Computed values

[HSE06] KNaAu2Te2 (space group #72): computed E_gap = 2.38 eV
[r²SCAN+rVV10] PbHg2Br3Cl3 (space group #146): computed E_gap = 1.58 eV
[HSE06] KAgCl2 (space group P4/mmm): computed E_gap = 1.55 eV
[HSE06] CaSb2S3I2 (space group #12): computed E_gap = 2.01 eV
[HSE06] thallium(I) pertechnetate (space group #198): computed E_gap = 3.74 eV
[r²SCAN+rVV10] RbTl2BrCl2 (space group #123): computed E_gap = 3.23 eV
[G0W0 with spin-orbit coupling] NaTlO (space group #8): computed E_gap = 2.42 eV
[r2SCAN] Ta2VC2 (space group #166): computed E_gap = 0.00 eV
[r²SCAN+rVV10] K2LiBP2 (space group P21/c): computed E_gap = 1.95 eV
[HSE06] Ca2SnS4 (space group Pnma): computed E_gap = 3.44 eV; vs measured: Ca2SnS4 (orthorhombic): band gap = 2.32 eV
[r²SCAN+rVV10] Cs2ZnCl4 (space group Pnma): computed E_gap = 5.34 eV
[HSE06] Sr5Hg7Ti12O36 (space group Immm): computed E_gap = 3.13 eV